Calculated properties

## Tb3Al (Pm-3m), (111) surface, 5.5 Å film
CHGNet 0.3.0 (machine-learned potential) results
surface energy: 0.6 J/m²